Q: What does DFT (r2SCAN) give for TiScO in P4/nmm, no. 129?
A: The Sc 3d electron count per atom (filled states) is 1.7, the centre of gravity of the occupied Sc 3d states with respect to the Fermi energy is -3.12 eV, the Ti 3d electron count per atom (filled states) is 2.9, the centre of gravity of the occupied Ti 3d states with respect to the Fermi energy is -1.10 eV, the O 2p electron count per atom (filled states) is 5.0 and the centre of gravity of the occupied O 2p states with respect to the Fermi energy is -6.71 eV.